## ordered Hf0.5Zr0.5O2 [Pc], complex of aluminum on the zirconium site and tungsten on the hafnium site (Al_{Zr}–W_{Hf}), polar orthorhombic phase, Hf and Zr in alternate (001) planes, charge -3, spin 1, about C1 symmetry, nucleus: Zr with 7 O at 2.04 to 2.29 Å, 3.44 Å from the atom with the most spin
DD-PBE0 on HSE06 geometries results
remark: hardly checked against measurements for such a metal; the isotropic part lacks core polarization
anisotropic component (A∥ − A_iso)/2 of the ⁹¹Zr hyperfine tensor: 0.43 MHz

## monoclinic ZrO2, silver on the zirconium site (Ag_{Zr}), charge 0, spin 1/2, about C1 symmetry, nucleus: Zr with 7 O at 2.05 to 2.29 Å, 2.12 Å from the atom with the most spin
HSE06 results
remark: a lower, rearranged state exists; the isotropic part lacks core polarization
anisotropic component (A∥ − A_iso)/2 of the ⁹¹Zr hyperfine tensor: 0.65 MHz